Crystal; Space group; System; Method; Result
Ag2 Fr2 Se4 Zr1; C222; at T = 300 K; r2SCAN+rVV10; "lattice thermal conductivity 0.70 W/(m K); isotopically pure lattice thermal conductivity 0.70 W/(m K); lattice thermal conductivity in 100 nm grains 0.56 W/(m K); lattice thermal diffusivity 0.56 mm²/s; isochoric heat capacity 1.25 MJ/(m³ K); heat capacity weighted anharmonic linewidth percent of frequency 3.6"
Ir1 S1 Sn1; P2_1/c; p-type transport; HSE06 + spin-orbit coupling; "highest power factor over relaxation time (with a coefficient of at least 100 microvolt per K, 300 K) 3.8 ×10¹⁰ W/(m K² s); highest power factor over relaxation time (with a coefficient of at least 100 microvolt per K, 600 K) 11 ×10¹⁰ W/(m K² s); highest power factor over relaxation time (with a coefficient of at least 100 microvolt per K, 900 K) 24 ×10¹⁰ W/(m K² s)"